According to r²SCAN, TaGd3O7 (space group Pnma) has a G-modulus of 77.9 GPa, an elastic modulus (E) of 196 GPa, a transverse contraction ratio of 0.26, a mass density of 8.42 g/cm3, a bulk modulus B of 129 GPa and a universal elastic anisotropy index of 0.39.
At the r²SCAN level, Au2AgCuSc4 (space group R-3m) shows a G-modulus of 41.1 GPa, an elastic modulus (E) of 109 GPa, a transverse contraction ratio of 0.33, a mass density of 8.18 g/cm3, a bulk modulus B of 105 GPa and a universal elastic anisotropy index of 0.49.
According to r²SCAN, NASICON-type PbTi4P6O24 has a G-modulus of 55.3 GPa, an elastic modulus (E) of 131 GPa, a transverse contraction ratio of 0.18, a mass density of 3.52 g/cm3, a bulk modulus B of 63.3 GPa and a universal elastic anisotropy index of 0.69.
According to r2SCAN+rVV10, α-Hf(HPO4)2·H2O has a G-modulus of 27.6 GPa, an elastic modulus (E) of 59.9 GPa, a transverse contraction ratio of 0.08, a mass density of 3.80 g/cm3, a bulk modulus B of 23.9 GPa and a universal elastic anisotropy index of 1.6.
At the r²SCAN level, Pt2YSr (space group P4/mmm) shows a G-modulus of 33.7 GPa, an elastic modulus (E) of 88.4 GPa, a transverse contraction ratio of 0.31, a mass density of 10.3 g/cm3, a bulk modulus B of 78.4 GPa and a universal elastic anisotropy index of 0.17.
According to r²SCAN, IrFe2Hf3 (space group P4/mmm) has a G-modulus of 75.1 GPa, an elastic modulus (E) of 197 GPa, a transverse contraction ratio of 0.31, a mass density of 14.3 g/cm3, a bulk modulus B of 175 GPa and a universal elastic anisotropy index of 0.02.
According to r²SCAN, AuPd9La2 (space group P4/mmm) has a G-modulus of 39.7 GPa, an elastic modulus (E) of 108 GPa, a transverse contraction ratio of 0.36, a mass density of 11.3 g/cm3, a bulk modulus B of 130 GPa and a universal elastic anisotropy index of 0.38.
According to r2SCAN+rVV10, C8H34Co4N4O18P6 (space group P-1) has a G-modulus of 8.7 GPa, an elastic modulus (E) of 22.9 GPa, a transverse contraction ratio of 0.31, a mass density of 2.11 g/cm3, a bulk modulus B of 19.0 GPa and a universal elastic anisotropy index of 0.90.
According to r2SCAN+U, BaCo2P2O8 (space group R-3) has a G-modulus of 47.9 GPa, an elastic modulus (E) of 120 GPa, a transverse contraction ratio of 0.25, a mass density of 4.66 g/cm3, a bulk modulus B of 67.9 GPa and a universal elastic anisotropy index of 0.96.
According to r2SCAN+rVV10, La3As2P (space group Immm) has a G-modulus of 46.0 GPa, an elastic modulus (E) of 114 GPa, a transverse contraction ratio of 0.24, a mass density of 5.73 g/cm3, a bulk modulus B of 73.8 GPa and a universal elastic anisotropy index of 0.72.
According to r2SCAN+rVV10, CuC5NH5Cl3 (space group P-1) has a G-modulus of 9.3 GPa, an elastic modulus (E) of 24.7 GPa, a transverse contraction ratio of 0.33, a mass density of 2.30 g/cm3, a bulk modulus B of 20.5 GPa and a universal elastic anisotropy index of 6.5.
According to r²SCAN, Ru4YB4 (space group I41/acd) has a G-modulus of 116 GPa, an elastic modulus (E) of 302 GPa, a transverse contraction ratio of 0.30, a mass density of 8.57 g/cm3, a bulk modulus B of 257 GPa and a universal elastic anisotropy index of 0.07.
According to r²SCAN, AlTa2HfC2 (space group P63/mmc) has a G-modulus of 155 GPa, an elastic modulus (E) of 375 GPa, a transverse contraction ratio of 0.21, a mass density of 11.9 g/cm3, a bulk modulus B of 216 GPa and a universal elastic anisotropy index of 0.07.
According to r2SCAN+rVV10, BeCs2Cl4 (space group Pnma) has a G-modulus of 9.7 GPa, an elastic modulus (E) of 24.7 GPa, a transverse contraction ratio of 0.27, a mass density of 3.31 g/cm3, a bulk modulus B of 18.0 GPa and a universal elastic anisotropy index of 0.04.
According to r²SCAN, Hf3CeO8 (space group P1) has a G-modulus of 96.6 GPa, an elastic modulus (E) of 251 GPa, a transverse contraction ratio of 0.30, a mass density of 9.43 g/cm3, a bulk modulus B of 209 GPa and a universal elastic anisotropy index of 0.32.
At the r²SCAN level, neodymium hydroxide sulfate (space group P21/c) shows a G-modulus of 37.0 GPa, an elastic modulus (E) of 97.4 GPa, a transverse contraction ratio of 0.32, a mass density of 4.64 g/cm3, a bulk modulus B of 88.5 GPa and a universal elastic anisotropy index of 1.7.